| Crystal | Symmetry | Method | E_mix (ref. In₃GaN₄ and In₃GaSb₄, both Pm) [meV atom⁻¹] |
|---|---|---|---|
| GaIn₃Sb₂N₂ | #6 | PET-OMat-S (machine-learned potential) | 180.1 |